PbMg2SiSb4 (No. 82), (001) plane strained biaxially by -0.8% | HSE12 | volume 32.6 Å³ per atom
BiLaNa2Te4 (No. 10) | HISS | theoretical band gap 1.96 eV
LaIrGe2Sn (I4mm) | rev-vdW-DF2 | volume 22.5 Å³ per atom
EuGe2-type calcium disilicide (No. 164) | PET-OMAD-S (machine-learned potential) | elastic constant C44 41.63 GPa | Poisson's ratio (Hill average) 0.298 | longitudinal speed of sound in a polycrystal 6.013 km/s | transverse speed of sound in a polycrystal 3.222 km/s | elastic Debye temperature 390.3 K
Cu2BeBr4 (No. 121) | PBEsol+D3(BJ) (remark: doubtful: it includes the strain energy of another functional's geometry) | energy of formation -0.70 eV per atom
AuSeCl (P-1) | PET-OMat-S+D3(BJ) (machine-learned potential) | bulk modulus 21 GPa
manganese hexafluorotitanate (No. 2) | PBEsol | volume 14.5 Å³ per atom
CdBeRb2As2 (No. 115) | MN15-L (remark: doubtful) | hole mass (harmonic mean over directions) 0.427 m_e
SeO2 (Pmc21), +3% uniaxial strain along [010], other dimensions held | rVV10 | lowest optical phonon at the zone centre (negative if imaginary) 27.67 cm⁻¹
GeTiO4 (No. 9), +2% biaxial strain in (100), no Poisson relaxation | HSE12 | lowest optical phonon at the zone centre (negative if imaginary) 20.49 cm⁻¹
BaKSb (No. 129) | mBJ | onset of strong absorption (10 per μm) 2.342 eV | reflectance at 589 nm 25.66 % | refractive index at 589 nm 3.039 | extinction coefficient at 589 nm 0.198 | refractive index at 193 nm 0.772 | extinction coefficient at 193 nm 1.228
AlSrSiO4F (No. 15) | r²SCAN | density 4.098 g/cm³ | mean distance to the nearest neighbour 1.785 Å | lattice constant a 6.581 Å | lattice constant b 8.700 Å | lattice constant c 7.000 Å | β of the conventional cell 114.1 °
Ga2Al2BAs5 (R3m), +1.5% biaxial strain in the (10-10) plane | r²SCAN | volume 21.5 Å³ per atom
GaAl2LaN4 (No. 25) | r²SCAN (remark: without LO-TO splitting) | top optical phonon 725 cm⁻¹
NiLa (No. 11) | PBEsol | density of states within about 0.4 eV of the Fermi level 0.846 states/eV per atom
Sc2S3 (R-3), at 1 GPa | PBEsol | theoretical smallest direct gap 1.590 eV [experimental value: Sc2S3 (Fddd) at ambient pressure: band gap = 2.8 eV]